Q: What does PBE give for AgNiSn$_{2}$ (P$\bar{3}$m1, no. 164)?
A: The mean atomic volume is 20.5 A^3/atom.